{"compound": "diamond cubic silicon", "space_group": "No. 227", "system": "Te-vacancy pair (Te_{Si}–V_{Si}), charge +1, spin 1/2, about Cs symmetry, nucleus: Te with 3 Si at 2.59 to 2.60 Å, part of the defect, 3.74 Å from the atom with the most spin", "method": "PBEsol on HSE06 geometries", "remark": "the isotropic part lacks core polarization; in a test radical the isotropic part was over 25% off the all-electron value", "isotropic ¹²⁵Te hyperfine coupling a [MHz]": -151, "axial ¹²⁵Te hyperfine coupling b (A∥ = a + 2b) [MHz]": 1.38}